crystal, symmetry, system, method, remark, result
AlAsIn₂P₂, P3m1, +3% biaxial strain in the (0001) plane, PBE, -, εzz (z normal to the (0001) plane) -1.497 %
sinoite (disilicon dinitride oxide), -, -2% uniaxial strain along [100], PBE, -, min. optical phonon freq. at Γ (imag. as negative) 169.8 cm^-1
Ga₁₃Nb₅, Cmmm, -, PBE, -, density of states N(E) averaged over approximately EF ± 0.4 eV 0.281 states/eV per atom
MgSeSnTe, P3m1, -, RPBE, -, E_form -0.59 eV/atom
K₅NaS₃, P6̄2m, -, B3LYP, -, computed VBM–CBM gap 2.72 eV
In₃Li₅O₄, C2/m, -, PBEsol, -, density 4.207 g/cm3; average nearest-neighbor distance 1.971 Å; a-axis length 10.22 Å; cell parameter along the b axis 6.302 Å; cell parameter along the c axis 6.066 Å; lattice parameter β (conventional cell) 116.4 degrees
L10 AuCu, P4/mmm, -2% biaxial strain in the (001) plane, PET-OMat-S (machine-learned potential), without LO-TO splitting, top zone-centre optical mode 191 cm^-1
BiLaReSb, I4/mmm, -, PBE, without LO-TO splitting, top zone-centre optical mode 162 cm^-1
Bi₂FeLuO₆, R3̄, at 20 GPa, HSE06, -, net magnetic moment μ 0.10 μB/atom
ScGa2AlO6, R3, -2.4% uniaxial strain along [0001], GLLB-SC, -, direction-averaged hole mass mh (harmonic mean) 1.309 m_0
Fe₂Ni₃Pt₃, P4̄m2, -2% biaxial strain in the (001) plane, PBE, -, net magnetic moment μ 1.18 μB/atom
cubic ClCsO₄, -, "+1% uniaxial strain along [110], other dimensions held", PBE, -, electron effective mass 0.57 m_0
ordered ZnS₀.₅Se₀.₂₅Te₀.₂₅, P3m1, -, PBEsol, -, V/N 22.0 Å^3/atom
ordered Ga₁.₅Al₀.₅O₃, Cm, +1.5% shear strain between [100] and [010], PBE, -, energy difference ΔE with respect to the unstrained lattice 0.717 meV atom⁻¹; stress in shear 1.452 GPa
Pb2ZrNbO6, P4mm, "+2.4% biaxial strain in the (001) plane, other dimensions held", PBE, -, density of states N(E) averaged over approximately EF ± 0.2 eV 0.279 states/eV per atom
Ca₂MoO₆Ti, P4/mmm, -, PBEsol, -, V/N 11.6 Å^3/atom
ZnTe, P63/mmc, -, PBEsol, -, density of states N(E) averaged over approximately EF ± 0.2 eV 0.292 states/eV per atom; mean magnitude of the group velocity on the Fermi surface 5.077 10⁵ m/s
GeSi₂, I4̄m2, +2% uniaxial strain along [001], GLLB-SC, -, electron effective mass 0.28 m_0
palladium (Pd), R3̄m, -, PBEsol, -, density of states N(E) averaged over approximately EF ± 0.2 eV 2.244 states/eV per atom; mean magnitude of the group velocity on the Fermi surface 2.355 10⁵ m/s
GeSi7, P-4m2, -1% biaxial strain in the (001) plane, GFN1-xTB (tight binding), -, energy difference ΔE with respect to the unstrained lattice 1.824 meV atom⁻¹; half-trace of the in-plane stress tensor (compression negative) -1.328 GPa
Na₄O₆TeV, P1̄, -, PBE+U, -, largest local magnetic moment (spin contribution) 2.530 μ_B
SrPd2As2, I4/mmm, -, MACE-MPA-0 (machine-learned potential), -, V/N 20.3 Å^3/atom
ScTaVZr, Pmm2, +1.5% biaxial strain in the (001) plane, r²SCAN, -, density of states N(E) averaged over approximately EF ± 0.2 eV 1.028 states/eV per atom; mean magnitude of the group velocity on the Fermi surface 3.193 10⁵ m/s
Hf4Ti4Si5, Cmmm, +1.5% biaxial strain in the (001) plane, PBE, -, computed VBM–CBM gap 0.00 eV